First-principles data

MACE-MPA-0 (machine-learned potential) run on Ir4Co6NiPtAl4 [Fmmm] finished: transverse speed of sound in a polycrystal = 2.340 km/s, elastic Debye temperature = 334.6 K